Computed values

With DD-PBE0, we obtain for substitutional F at the O site in amorphous InGaZnO₄ (parent site O, CN = 4: Zn (1.91 Å), In (2.16, 2.16, 2.29 Å)) (remark: a learned potential made the glass; not checked against measurements; one site in one model) an energy of the oxygen vacancy filling reaction with half a molecule of F₂ (defect charge 0 unfilled and +1 filled, Fermi level at the conduction band minimum, negative if favoured) of -4.06 eV and an energy of the oxygen vacancy filling reaction with half a molecule of F₂ (defect charge +2 unfilled and +1 filled, Fermi level at the conduction band minimum, negative if favoured) of -5.79 eV.
With RPBE//r2SCAN+rVV10, we obtain for the reaction MeSH → SMe* + H* (by S-H scission; MeSH = methanethiol) on clean Cu(111) (surface cell area 0.88 nm²) (remark: not checked against measurements) an energy of the adsorbed products relative to the separated reactants of -0.34 eV.
Calculations on 4H-SiC (P63mc) doped with 7.6×10²⁰ cm⁻³ B (1.56% of the Si sublattice) (neutral dopant in a periodic supercell, hexagonal site with 4 C neighbors, undoped r2SCAN lattice parameters, 3m site symmetry, without SOC) with TASK on r2SCAN geometries (remark: not checked against measurements; another form is close in energy, and other methods may prefer it) yield a doping-induced valence band edge shift (aligned at the host cores) of 0.105 eV, a VBM spectral weight of 94 %, a projection of the VBM state onto B of 1.1 %, a conduction-band shift ΔEc relative to the undoped crystal, aligned at the host cores of 0.064 eV, a CBM spectral weight of 99 % and a B contribution to the conduction band minimum of 0.1 %.
With B2GP-PLYP-D3(BJ)//ωB97X-D3(BJ), we obtain for gaseous C2HF (name: fluoroacetylene) (remark: not checked against measurements; the ion is at best metastable) a vertical electron detachment energy of the anion of 1.25 eV.